DFT results

amorphous Ga2O3, O atom (of those within 4 Å) whose 1s level changes most at an O vacancy (charge 0) | r2SCAN with a full core hole (remark: such values missed their lab check; a learned potential made the glass; some sites include a lasting rearrangement of the glass) | centroid of the O K-edge X-ray absorption spectrum between 528 and 548 eV, broadened by 1 eV, aligned to the experimental peak of ZnO and averaged over 33 sites 538.79 eV | lowest O K-edge XAS centroid among 33 sites (528–548 eV window, 1 eV broadening, aligned to the experimental peak of ZnO) 538.25 eV | O K-edge absorption centroid (528–548 eV, 1 eV broadening, calibrated to the measured ZnO peak, maximum over 33 sites) 539.21 eV | O K-edge NEXAFS centroid variability between sites (1 SD, n = 33) 0.27 eV | centroid of the O K-edge X-ray absorption spectrum between 528 and 548 eV, broadened by 1 eV, aligned to the experimental peak of ZnO and averaged over the 28 sites where O is coordinated by 3 Ga 538.80 eV
melt-quenched amorphous InGaZnO₄ (quench rate 3 K/ps), hydroxyl's O at interstitial H (charge +1) | r2SCAN with a full core hole (remark: such values missed their lab check; a learned potential made the glass; some sites include a lasting rearrangement of the glass) | normalized first moment of the O K-edge XAS (528 to 548 eV, 1 eV broadening, aligned to the measured ZnO peak), averaged across the 3 sites with bonds to 1 In and 1 Zn 539.30 eV | normalized first moment of the O K-edge XAS (528 to 548 eV, 1 eV broadening, aligned to the measured ZnO peak), averaged across the 4 sites with bonds to 1 In and 2 Zn 539.41 eV | O K-edge XAS onset shift vs. the same atom without the defect (mean of 33 sites) 1.75 eV | lowest value over 33 sites of the oxygen K-edge X-ray absorption onset shift, referenced to the same atom without the defect 1.12 eV | highest value over 33 sites of the oxygen K-edge X-ray absorption onset shift, referenced to the same atom without the defect 2.74 eV | spread (1 s.d.) of the X-ray absorption onset shift at the oxygen K edge among 33 sites 0.34 eV
amorphous In-Ga-Zn-O (In:Ga:Zn = 3:1:2), O atom (of those within 4 Å) whose 1s level changes most at an O vacancy (charge +2) | r2SCAN with half a core hole (remark: such values missed their lab check; a learned potential made the glass; some sites aren't minima in HSE06; some sites include a lasting rearrangement of the glass) | centroid of the O K-edge X-ray absorption spectrum between 528 and 548 eV, broadened by 1 eV, aligned to the experimental peak of ZnO and averaged over the 6 sites where O is coordinated by 2 In, 1 Ga and 1 Zn 538.70 eV | normalized first moment of the O K-edge XAS (528 to 548 eV, 1 eV broadening, aligned to the measured ZnO peak), averaged across the 5 sites with bonds to 2 In and 2 Zn 538.41 eV | centroid of the O K-edge X-ray absorption spectrum between 528 and 548 eV, broadened by 1 eV, aligned to the experimental peak of ZnO and averaged over the 3 sites where O is coordinated by 3 In 538.18 eV | centroid of the O K-edge X-ray absorption spectrum between 528 and 548 eV, broadened by 1 eV, aligned to the experimental peak of ZnO and averaged over the 3 sites where O is coordinated by 1 In, 1 Ga and 1 Zn 538.58 eV | O K-edge XAS onset shift vs. the same atom without the defect (mean of 29 sites) -0.11 eV | lowest value over 29 sites of the oxygen K-edge X-ray absorption onset shift, referenced to the same atom without the defect -1.53 eV
a-In-Zn-O (cation ratio In:Zn = 5:1), random O atom, free of defects | LAK with a full core hole on r2SCAN geometries (remark: such values missed their lab check; a learned potential made the glass) | normalized first moment of the O K-edge XAS (528 to 548 eV, 1 eV broadening, aligned to the measured ZnO peak), averaged across the 3 sites with bonds to 2 In and 2 Zn 538.32 eV | centroid of the O K-edge X-ray absorption spectrum between 528 and 548 eV, broadened by 1 eV, aligned to the experimental peak of ZnO and averaged over the 17 sites where O is coordinated by 3 In 538.22 eV | normalized first moment of the O K-edge XAS (528 to 548 eV, 1 eV broadening, aligned to the measured ZnO peak), averaged across the 16 sites with bonds to 3 In and 1 Zn 538.30 eV | centroid of the O K-edge X-ray absorption spectrum between 528 and 548 eV, broadened by 1 eV, aligned to the experimental peak of ZnO and averaged over the 18 sites where O is coordinated by 4 In 538.20 eV
amorphous In-Ga-Zn-O (In:Ga:Zn = 1:3:2), O atom (of those within 4 Å) whose 1s level changes most at an O vacancy (charge +2) | LAK with a full core hole on r2SCAN geometries (remark: such values missed their lab check; a learned potential made the glass; some sites include a lasting rearrangement of the glass) | O K-edge absorption centroid (528–548 eV, 1 eV broadening, calibrated to the measured ZnO peak, maximum over 33 sites) 539.06 eV | O K-edge NEXAFS centroid variability between sites (1 SD, n = 33) 0.24 eV | normalized first moment of the O K-edge XAS (528 to 548 eV, 1 eV broadening, aligned to the measured ZnO peak), averaged across the 5 sites with bonds to 1 In and 2 Ga 538.49 eV | centroid of the O K-edge X-ray absorption spectrum between 528 and 548 eV, broadened by 1 eV, aligned to the experimental peak of ZnO and averaged over the 6 sites where O is coordinated by 1 In, 2 Ga and 1 Zn 538.50 eV